First-principles data

- tetragonal Cu5PtPd2 in I4/mmm, no. 139: r²SCAN Cu–Cu nearest-neighbor distance 2.58 Å, Pt–Cu nearest-neighbor distance 2.58 Å, Pd–Cu nearest-neighbor distance 2.62 Å
- rhombohedral InZnAsTe in R3m, no. 160: r2SCAN+rVV10 shifted to the HSE06 gap theoretical energy difference ΔE (absorption onset minus band gap) 0.05 eV, direct absorption onset at α = 10 μm⁻¹ 2.36 eV, α at 589 nm (direct transitions only) 6.7 per μm, ideal solar conversion efficiency of a 0.5 micron thick PV cell without phonon-assisted absorption 29.5 %